1. zincite (zinc monoxide), F_{O}-N_{O} pair, charge state 0, Cs symmetry: HSE06 at r²SCAN's lattice mean bond length d_N–Zn from the defect N to its 4 nearest Zn atoms (72-atom host supercell, 1×1×1 k-mesh) 1.906 Å, mean bond length d_F–Zn from the defect F to its 3 nearest Zn atoms (72-atom host supercell, 1×1×1 k-mesh) 2.129 Å